With DD-RSH-CAM + a hydrogenic model with r2SCAN's band mass, we obtain for I on Sb's site in zinc-blende InSb (space group F-43m) (remark: an unsure finite-size correction; spin-orbit coupling matters here, and is left out; this method missed its lab check) a (+2/+1) charge transition level above the VBM of 0.44 eV, a (+2/+1) charge transition level below the CBM of 0.00 eV, a (+1/0) charge transition level above the VBM of 0.44 eV and a (+1/0) charge transition level below the CBM of 0.00 eV. Calculations on N at the O position next to an O vacancy in baddeleyite-type hafnia (O sites: CN = 3 to Hf, d_avg = 2.08 Å, and CN = 3 to Hf, d_avg = 2.08 Å, M = 0 μB (q = +3), 1 μB (q = +2), metastable at q = +3) with DFT-r2SCAN (remark: one charge is never the lowest (negative U); this method missed its lab check) yield a (+3/+2) charge transition level above the VBM of 0.35 eV and a (+3/+2) charge transition level below the CBM of 4.23 eV. Calculations on interstitially incorporated Co in amorphous La2O3 (most stable site in each amorphous cell, cell-averaged) with PBEsol on r2SCAN geometries (remark: not checked against measurements; a learned potential made the glass; this method may prefer other sites; charge or spin leaves the guest in some cells) yield a (+3/+2) charge transition level above the VBM of 0.53 eV. Calculations on Ge at the Hf position in hafnon (hafnium silicate) (total spin moment of 1 μB in the -1 charge state and 0 μB in the -2 charge state) with DFT-HSE06 (remark: one charge is never the lowest (negative U)) yield a (-1/-2) charge transition level above the VBM of 3.86 eV and a (-1/-2) charge transition level below the CBM of 3.38 eV. With DFT-r2SCAN, we obtain for C at the O position next to P at the Si position in α-quartz silica (M_tot = 1 μ_B at q = +2, M_tot = 2 μ_B at q = +1, metastable state at q = +1) (remark: one charge is never the lowest (negative U); it has rearranged away from the named sites; the pair isn't bound at some charges; this method missed its lab check) a (+2/+1) charge transition level above the VBM of 2.50 eV and a (+2/+1) charge transition level below the CBM of 4.10 eV. Calculations on antisite P on the In sublattice next to Se at the P position in zinc-blende indium phosphide (energetically preferred configuration in each charge state) with DD-r2SCAN (remark: the pair may not be bound) yield a (+2/+1) charge transition level above the VBM of 0.24 eV, a pressure coefficient of ε(+2/+1) − EV of -2 meV/GPa and a shift per unit pressure of the (+2/+1) trap depth measured from the conduction band edge, EC − ET of 90 meV/GPa. Calculations on Al at the Si position next to antisite Si on the N sublattice in β-silicon nitride (3-fold Si-coordinated N site, mean distance 1.74 Å, total magnetic moment 0 μB for q = 0 and 1 μB for q = -1, metastable configuration for q = 0) with HISS (remark: one charge is never the lowest (negative U); the pair isn't bound at some charges; this method missed its lab check) yield a (0/-1) charge transition level above the VBM of 3.44 eV and a (0/-1) charge transition level below the CBM of 3.18 eV. Calculations on Ru at an interstitial site in zinc-blende gallium arsenide (total spin moment of 0 μB in the +2 charge state and 1 μB in the +1 charge state) with DFT-HSE06 yield a (+2/+1) charge transition level above the VBM of 0.24 eV and a (+2/+1) charge transition level below the CBM of 1.11 eV. With HSE06 + a hydrogenic model with r2SCAN's band mass, we obtain for Cl on Se's site in Zn4SeS3 (space group P-43m) (an ordered alloy) (remark: the host's gap may be too narrow; this method missed its lab check) a (+1/0) charge transition level above the VBM of 3.00 eV and a (+1/0) charge transition level below the CBM of 0.03 eV. Calculations on Y at the Zn position in MgZnSe2 (space group P-4m2, no. 115) (ordered alloy) with DD-RSH-CAM (remark: the carriers may be the host's own; this method missed its lab check) yield a (+1/-1) charge transition level above the VBM of 3.58 eV and a (+1/-1) charge transition level below the CBM of 0.17 eV. Calculations on As at the O position in c-indium(III) oxide (total spin moment of 1 μB in the +2 charge state and 0 μB in the +1 charge state) with HISS (remark: it has rearranged away from the named sites; one charge is never the lowest (negative U); this method missed its lab check) yield a (+2/+1) charge transition level above the VBM of 1.97 eV and a (+2/+1) charge transition level below the CBM of 1.57 eV. With HISS, we obtain for a Ti vacancy in anatase titanium dioxide (space group I41/amd, no. 141) (M_tot = 1 μ_B at q = -1, M_tot = 0 μ_B at q = -2, metastable state at q = -2) (remark: one charge is never the lowest (negative U); this method missed its lab check) a (-1/-2) charge transition level above the VBM of 2.90 eV and a (-1/-2) charge transition level below the CBM of 1.56 eV. With DFT-HSE06, we obtain for interstitial F in Dy2O3 (space group Ia-3) (remark: a lower state may be missing; the host's gap may be too narrow; this method missed its lab check; 4f levels left out) a (+1/-1) charge transition level above the VBM of 0.58 eV and a (+1/-1) charge transition level below the CBM of 4.88 eV. With HISS, we obtain for a native O interstitial in monoclinic gallium(III) oxide (M_tot = 1 μ_B at q = -1, M_tot = 0 μ_B at q = -2, metastable state at q = -2) (remark: one charge is never the lowest (negative U); this method missed its lab check) a (-1/-2) charge transition level above the VBM of 3.68 eV and a (-1/-2) charge transition level below the CBM of 1.71 eV. With DD-RSH-CAM, we obtain for Ge on Se's site in MgZn7Se8 (space group F-43m) (an ordered alloy, on the 16e site with 4 Zn neighbours at a mean 2.47 Å) a (0/-1) charge transition level above the VBM of 1.80 eV, a (0/-1) charge transition level below the CBM of 1.41 eV, a (-1/-2) charge transition level above the VBM of 2.61 eV and a (-1/-2) charge transition level below the CBM of 0.60 eV. With r2SCAN with HSE06 band edges + a polaron self-interaction correction, we obtain for Ca on Be's site in wurtzite BeO (space group P63mc) (remark: the carriers may be the host's own; the host's gap may be too narrow) a (+1/0) charge transition level above the VBM of 1.17 eV and a (+1/0) charge transition level below the CBM of 8.39 eV. Calculations on Sb at the Zn position in cubic zinc telluride (total spin moment of 0 μB in the +1 charge state and 1 μB in the 0 charge state) with DD-r2SCAN yield a (+1/0) charge transition level above the VBM of 1.39 eV and a (+1/0) charge transition level below the CBM of 1.10 eV. With DD-r2SCAN, we obtain for Cu on Zn's site next to a vacancy of O in wurtzite ZnO (space group P63mc) (net spin 1 μB at charge +2 and 0 μB at charge +1) a (+2/+1) charge transition level above the VBM of 2.21 eV and a (+2/+1) charge transition level below the CBM of 1.14 eV. Calculations on Sb at the Ga position in GaAl3P4 (space group P-43m, no. 215) (ordered alloy) with r2SCAN with HSE06 band edges yield a (+2/+1) charge transition level above the VBM of 1.09 eV, a (+2/+1) charge transition level below the CBM of 1.22 eV, a (+1/0) charge transition level above the VBM of 1.56 eV and a (+1/0) charge transition level below the CBM of 0.74 eV. With HISS, we obtain for a vacancy of B in h-BN (space group P63/mmc) (net spin 1 μB at charge -2 and 0 μB at charge -3, in a metastable form at charge -3) (remark: an unsure charge correction; this method missed its lab check) a (-2/-3) charge transition level above the VBM of 5.37 eV and a (-2/-3) charge transition level below the CBM of 0.89 eV. Calculations on Ba at the Zn position in MgZnO2 (space group Pmc21, no. 26) (ordered alloy) with DFT-HSE06 (remark: the host's gap may be too narrow) yield a (+1/0) charge transition level above the VBM of 0.22 eV and a (+1/0) charge transition level below the CBM of 3.64 eV. Calculations on Ni at the Mg position in rock-salt magnesium oxide (total spin moment of 0 μB in the +2 charge state and 1 μB in the +1 charge state) with DFT-r2SCAN (remark: this method missed its lab check) yield a (+2/+1) charge transition level above the VBM of 0.33 eV and a (+2/+1) charge transition level below the CBM of 5.36 eV. With DD-r2SCAN, we obtain for Ca at the Al position next to Ti at the Al position in wurtzite aluminum nitride (space group P63mc, no. 186) (energetically preferred configuration in each charge state) (remark: its two charges lie on unlike sites or axes; not checked against measurements) a (+1/0) charge transition level above the VBM of 1.09 eV, a pressure coefficient of ε(+1/0) − EV of 0 meV/GPa and a shift per unit pressure of the (+1/0) trap depth measured from the conduction band edge, EC − ET of 44 meV/GPa. With DFT-r2SCAN, we obtain for Cl at the O position next to La at the Zr position in baddeleyite (zirconium dioxide) (energetically preferred configuration in each charge state) (remark: not checked against measurements) a (0/-1) charge transition level above the VBM of 4.11 eV, a pressure coefficient of ε(0/-1) − EV of 19 meV/GPa and a shift per unit pressure of the (0/-1) trap depth measured from the conduction band edge, EC − ET of -18 meV/GPa.